Simulation summary

r²SCAN+rVV10 predicts that the reaction SiH2Cl2(g) → SiHCl2* + H* (dissociative adsorption) at two bonded surface atoms (bare Si and bare Si) on otherwise H-terminated Si(110) (periodic surface cell, 1.25 nm²) has a formed Si-Si bond length in the final state (FS) of 2.37 angstrom and a new H-Si bond length in the product of 1.49 angstrom.